## gallium zinc oxide (amorphous, 1 Ga per 1 Zn), O atom (bonded to 1 Ga and 3 Zn; 3.16 Å from the defect) at interstitial H (charge +1; as a hydroxyl; nearest metals Zn at 2.5 Å, Ga at 2.5 Å, Ga at 2.5 Å, Ga at 2.6 Å and Zn at 2.8 Å)
LAK on r2SCAN geometries results
remark: such values missed their lab check; a learned potential made the glass; includes a lasting rearrangement of the glass; the sign means little, as η is near 1
quadrupole coupling C_Q of ¹⁷O: -3.20 MHz

## CH4* scission to CH3* + H* on Si-terminated NbSi2 (10-12) precovered by 7.8 CH3 nm⁻², periodic surface cell of 1.53 square nanometres
optB88-vdW//rev-vdW-DF2 results
remark: not checked against measurements; the surface itself rearranges; the layer rearranges into a higher form than its reference, and a lower one may exist; may include a further rebuilding of the surface
reaction energy (each species adsorbed separately): 0.44 eV

## a-In–Ga–Zn–O with cation ratio In:Ga:Zn = 1:3:6, In atom (neighbours O at 2.05, 2.08, 2.16, 2.22 and 2.22 Å; nearest metal Zn at 2.97 Å; 2.37 Å from the defect) at an O vacancy (charge +2; the missing O was bonded to 1 In and 3 Zn; nearest metals Zn at 2.2 Å, Zn at 2.2 Å, Zn at 2.3 Å, In at 2.4 Å and Zn at 3.0 Å)
LAK on r2SCAN geometries results
remark: such values missed their lab check, which had only other elements; a learned potential made the glass; includes a lasting rearrangement of the glass
quadrupole coupling C_Q of ¹¹⁵In: -269 MHz
field-gradient asymmetry η: 0.49

## hafnium zirconium oxide HfZrO4 (Pc, monoclinic), N–N defect pair (N(O)–N(O)), polar orthorhombic phase, Hf and Zr in alternate (001) planes, charge +3, spin 1/2, on the O site with 2 Hf and 1 Zr at a mean 2.11 Å and the O site with 2 Hf and 2 Zr at a mean 2.19 Å, about C1 symmetry, nucleus: N with 1 N at 1.17 Å, 1 Hf at 2.21 Å and 1 Zr at 2.26 Å, part of the defect, 1.17 Å from the atom with the most spin
r2SCAN on HSE06 geometries results
quadrupole coupling eQVzz/h of ¹⁴N: 4.47 MHz
net spin on the atom (in its Voronoi cell): 0.303 electrons

## a 3-atom Bi cluster on hydroxylated monoclinic HfO2(-111), with 2.3 terminal OH and 2.3 bridging OH per nm², unreacted with the surface
r2SCAN+rVV10 results
remark: this method missed its lab check
energy of the heaped or upright form less the flat-lying form: -0.02 eV

## monolayer SnGeSSe in the SnS structure (Ge, S above, Sn, Se below), in a form that is relaxed from a start with the two planes slid opposite ways, and the metals close together between the chalcogens, on the polar form's lattice
r2SCAN+rVV10 results
remark: not checked against measurements
energy relative to the polar form: 15.13 meV per 4-atom cell

## gallium zinc oxide (amorphous, 5 Ga per 1 Zn), O atom (neighbours Ga at 1.83 Å (which has 4 O), Ga at 1.93 Å (5 O), Ga at 1.94 Å (5 O)), non-defective cell, melt-quench realization 8
r2SCAN meta-GGA results
remark: not checked against measurements; a learned potential made the glass
initial-state O 1s binding-energy shift (relative to its element's mean in the defect-free film): -0.37 eV

## hydroxylated α-cristobalite SiO2(101) (4.9 OH/nm², single silanols), etch step (*CH2)Si(CH3)3 + H2O(g) → *CH3 + Si(CH3)3(OH)(g) (H2O breaking the last Si-C back bond), lateral cell size: 1.63 nm²
r2SCAN+rVV10 results
highest occupied level of the slab (before the step, relative to vacuum): -7.14 eV
lowest unoccupied level of the slab (before the step, relative to vacuum): -1.37 eV
change in the cell's outward dipole (at the transition state, from the surface before the step): 0.49 e Å